First-principles data

With ωB97X-D3(BJ), we obtain for gaseous TeH(NHtBu) (name: (tert-butylamido)hydridotellurium) a Hirshfeld charge on the Te atom of 0.11 e, a Hirshfeld charge on the lone H on the central Te of -0.02 e and a Hirshfeld charge on the tert-butylamido ligand of -0.09 e.